Task: estimate the DFT-r2SCAN result for CsRbHgTe [F-43m].
Answer: a 8.825 Å

Q: What does r2SCAN+D3(BJ)+SOC give for a neutral Bi vacancy in tetragonal AlBiLa6 [P4/mmm, #123] (32-atom supercell)?
A: The density of electronic states g(E) within roughly 0.4 eV on either side of the Fermi level is 1.220 states/eV per atom.

Task: estimate the DFT-HSE06 result for the (11-20) surface of rhombohedral Cd2Mg2Se3Te [R3m, #160] (film thickness 8.7 Å).
Answer: avg. NN distance r_NN 2.584 Å, film thickness (nucleus to nucleus) 7.579 Å and shortest interatomic distance 2.515 Å

Task: estimate the BEEF-vdW result for tetragonal F6HoNaRb2 [I4/m, #87].
Answer: largest atomic spin magnetic moment 3.836 Bohr magnetons

Task: estimate the HSEsol result for monoclinic GeTe2Y3 [C2/m, #12].
Answer: density of electronic states g(E) within roughly 0.4 eV on either side of the Fermi level 0.286 states/eV per atom

Q: What does WC give for orthorhombic tungsten(IV) oxide (WO2) [Fddd, #70]?
A: The density of electronic states g(E) within roughly 0.4 eV on either side of the Fermi level is 0.290 states/eV per atom.

Q: What does DFT-r2SCAN give for W substituting for Al in Nb2AlC MAX phase [P63/mmc] (1 in 8) (remark: doubtful)?
A: The substitution energy E_sub is 2.20 eV.

Q: What does HSEsol give for the (11-20) surface of rhombohedral CdInSbSe [R3m, #160] (film thickness 11.2 Å)?
A: The calculated E_gap is 1.40 eV.

Task: estimate the DFT-HSE06 result for the (100) surface of orthorhombic Cd2F5K [Immm, #71] (film thickness 3.5 Å).
Answer: surface energy 0.26 J/m2

Task: estimate the PET-OMAD-S+D3(BJ) (machine-learned potential) result for tetragonal N2ScY [I4_1/amd, #141].
Answer: bulk elastic modulus 184 GPa

Task: estimate the DFT (LDA) result for a neutral S vacancy (site 1 of 10) in V3S5 [P1] (32-atom cell).
Answer: density of electronic states g(E) within roughly 0.4 eV on either side of the Fermi level 0.624 states/eV per atom, spin polarisation of the electronic states near the Fermi level 16.32 %, total magnetic moment per cell 4.616 Bohr magnetons and largest atomic spin magnetic moment 2.215 Bohr magnetons

Task: estimate the DFT-r2SCAN result for trigonal Hf3Mn8Nb [P3m1, #156] (remark: doubtful).
Answer: density of electronic states g(E) within roughly 0.4 eV on either side of the Fermi level 0.797 states/eV per atom, spin polarisation of the electronic states near the Fermi level 0.15 % and largest atomic spin magnetic moment 3.149 Bohr magnetons

Task: estimate the DFT-r2SCAN result for a neutral O vacancy (site 1 of 5) in triclinic AsBiCoO5 [P-1, #2] (32-atom supercell).
Answer: total magnetic moment per cell 12 Bohr magnetons and largest atomic spin magnetic moment 2.638 Bohr magnetons

Q: What does DFT-PBEsol give for tetragonal Ag2InMg2 [P4/mbm, #127] (remark: without LO-TO splitting)?
A: The maximum zone-center phonon frequency (no LO-TO splitting) is 253 1/cm.

Q: What does optPBE-vdW give for neutral Li in an interstitial position in monoclinic Al6AsN2P3 [Cm, #8] (36-atom supercell)?
A: The calculated maximum bandgap in the neighbourhood of the Fermi energy is 0.647 eV and the calculated ε(lowest unoccupied) − ε(highest occupied) is 0.000 eV.

Q: What does DFT-PBEsol give for neutral Au on the Sr site in tetragonal AuCoNSr2 [P4/mmm, #123] (30-atom supercell)?
A: The density of electronic states g(E) within roughly 0.4 eV on either side of the Fermi level is 0.444 states/eV per atom.